1. TaNb3C2N2 (space group P-6m2), neutral Ta vacancy defect, relative to the pure elements, supercell of 32 atoms: r2SCAN defect formation energy 4.24 eV
2. Ba3SiO5 (tribarium silicate) (space group P-43m), neutral He interstitial defect, 36 atoms per supercell: SOGGA11-X (remark: doubtful: the cells may differ in a second way, such as a distortion that only some of them made, so their differences needn't come from the stated change) computed width of the largest electronic gap close to EF 6.572 eV, computed occupied-unoccupied gap 6.572 eV
3. CrSi2-type vanadium digermanide: PET-OMat-S (machine-learned potential) volume per atom 14.9 Å³ per atom
4. Sr4CdCuP2As2 (space group Cm): SevenNet-0 (machine-learned potential) Hill shear modulus 18.55 GPa, VRH-averaged elastic modulus E 48.43 GPa, highest Gamma-point phonon wavenumber of the calculated cell 250.9 cm⁻¹, excess enthalpy over a mechanical mixture of Cmc21 Sr2CuPAs and Cmc21 Sr2CdPAs -0.325 meV/atom, ν (Hill average) 0.305, longitudinal wave speed cL in a polycrystal 3.876 km/s
5. Y3AuZn2 (space group P-3m1), Ni substituting for Au, 1 out of 6: HSE06 substitutional energy 1.22 eV
6. (11-20)-oriented YPt2Al surface (space group R-3m), 8.7 Å thick: r2SCAN+D3(BJ)+SOC surface energy γ 1.87 J/m^2
7. Sc4Sb2PS (space group P2/m): PBEsol electronic DOS in a window of about ±0.4 eV centered on the Fermi energy 0.384 states/eV per atom
8. monoclinic barium magnesium disilicate: HISS computed width of the largest electronic gap close to EF 7.197 eV, computed occupied-unoccupied gap 7.197 eV; vs measured: Ba2MgSi2O7 (phase not stated): band gap 7.44 eV (approximate, host of Eu-doped phosphor, photoluminescence excitation)
9. TaV5CrGa (space group Pmm2): MACE-MPA-0 (machine-learned potential) E_form -0.07 eV/atom
10. (001)-oriented rock-salt yttrium monosulfide surface (space group Fm-3m), 13.6 Å thick: PBEsol (remark: doubtful) work function Φ 2.54 eV
11. HfTaFe4 (space group F-43m): r2SCAN+rVV10 electronic DOS in a window of about ±0.4 eV centered on the Fermi energy 0.696 states/eV per atom, DOS spin polarization near EF -1.02 %, highest spin magnetic moment among all atomic sites 2.329 μB
12. La4Sb3Bi (space group I4/mmm): MGGAC computed electronic band gap 0.00 eV